DFT results

Crystal; System; Theory; Remark; Smallest bond length d(Ru–O) [Å]; Length of the longest ruthenium–oxygen bond [Å]; Ru–In bond length to the surface [Å]; Height h above the top non-H atom of the adsorbate-free slab [Å]
bare (110) face of InP; "Ru atom (in O3Ru; bonded to 3 O, and to In of the surface) of reacted RuO4 (split into O3Ru (on In and P) and O (on In and P)), coverage 0.68 per nm²"; r2SCAN+rVV10; other products may be lower; 1.71; 2.06; 2.81; 0.8